DFT results

compound & space group & case & functional & net spin on all the N atoms [electrons] & net spin on all the Si atoms [electrons] \\
\hline
β-Si3N4 & P63/m & vacancy of Si, charge 0, spin 1, about Cs symmetry & hybrid DFT (HSE06) & 1.97 & 0.03 \\